Formula, Space group, System, Theory, Remark, Result
Li3Cr2MoO6, No. 12, -, r²SCAN, doubtful: the cell and its end members may not have kept one structure, LiMoO2–LiCrO2 mixing energy (R-3m endmembers as reference) 20.81 meV per atom
CdSc4C2S, P-6m2, -, HSE, doubtful: it includes the strain energy of another functional's geometry, formation energy per atom -1.03 eV atom⁻¹
Ga3Al2BAs6, No. 156, -, GFN1-xTB (tight binding), -, atomic volume 21.4 Å^3/atom
HfZr3Zn2, No. 99, on the lattice of HfZr3Au2, r2SCAN+SOC, -, density of states within about 0.2 eV of the Fermi energy 0.839 states/eV per atom
KYLuF7, No. 38, -, GGA-PBEsol, doubtful: the cell and its end members may not have kept one structure, KY2F7–KLu2F7 mixing energy (Cmmm endmembers as reference) 0.826 meV per atom
Ba2La2TeS3, No. 8, -, GGA-PBEsol, -, longitudinal sound velocity v_l (polycrystalline) 4.276 km s⁻¹; aggregate shear-wave velocity V_S 2.394 km s⁻¹; θ_D^el 256.6 K
Fe2CoGe, P4/mmm, -, PET-OMat-S (machine-learned potential), -, elastic constant C44 78.51 GPa; isotropic Poisson ratio (VRH) 0.347; longitudinal sound velocity v_l (polycrystalline) 5.069 km s⁻¹; aggregate shear-wave velocity V_S 2.452 km s⁻¹; θ_D^el 359.9 K
YInS3, No. 8, -, r2SCAN+D3(BJ), -, atomic volume 25.3 Å^3/atom
AgGaSTe, No. 24, -, HISS, -, theoretical E_g 2.04 eV
Ca3Mg2Cu2As4, P-3m1, -, PET-OMAD-S (machine-learned potential), -, elastic constant C44 38.84 GPa; isotropic Poisson ratio (VRH) 0.220; longitudinal sound velocity v_l (polycrystalline) 5.104 km s⁻¹; aggregate shear-wave velocity V_S 3.060 km s⁻¹; θ_D^el 366.4 K
MgSeO4, No. 63, -, r²SCAN, -, mass density 3.830 g cm⁻³; average nearest-neighbor distance ⟨d_NN⟩ 1.703 Å; lattice constant a 5.441 Å; cell length b 8.196 Å; c-axis lattice parameter 6.505 Å; average Se-site bond length (4 nearest neighbors) 1.644 Å
YTa2Rh3, No. 123, -, GGA-PBEsol, -, density of states within about 0.2 eV of the Fermi energy 1.000 states/eV per atom
Ra2ZnSeO6, No. 225, -, PET-MAD-S 1.6 (machine-learned potential), -, atomic volume 13.1 Å^3/atom
Cs2NaInI4, No. 10, "+3% biaxial strain in the (001) plane, other dimensions held", rVV10, -, theoretical E_g^dir 2.793 eV
NbCoNiAl, No. 216, at 3 GPa, GGA-PBEsol, -, density of states within about 0.2 eV of the Fermi energy 1.003 states/eV per atom; mean magnitude of the group velocity on the Fermi surface 2.113 10⁵ m/s; spin polarisation near the Fermi level -20.61 %; maximum spin magnetic moment on a single atom 0.468 μB
ZrAl2, No. 191, -4.5% uniaxial strain along [1-100], HSE, without LO-TO splitting, highest phonon wavenumber at q = 0 (without LO–TO splitting) 457 1/cm